According to PBEsol, α-LiAlO₂ has a calculated minimum direct band gap of 6.211 eV.

At the revTPSS level, Nb1 O2 (I4₁/a) shows a calculated minimum direct band gap of 0.497 eV.